First-principles data

r2SCAN+rVV10 gives MgSeS [P213] a static relative permittivity ε_s entering the polaron model of 9.2.
r²SCAN gives sphalerite ZnSe a static relative permittivity ε_s entering the polaron model of 9.5.
r²SCAN gives Li5Zn2P3 [P3m1] a static relative permittivity ε_s entering the polaron model of 15.8.
r²SCAN gives NaAuF2 [R-3m] a static relative permittivity ε_s entering the polaron model of 5.2.
r2SCAN+rVV10 predicts that K3TaTe2Se2 [Fmm2] has a static relative permittivity ε_s entering the polaron model of 7.5.
r²SCAN predicts that SrHg2GeF6 [Fm-3m] has a static relative permittivity ε_s entering the polaron model of 10.5.
r²SCAN gives Zn3TeO6 [R3] a static relative permittivity ε_s entering the polaron model of 15.7.
r²SCAN gives LiCu2Br3 [Imm2] a static relative permittivity ε_s entering the polaron model of 6.0.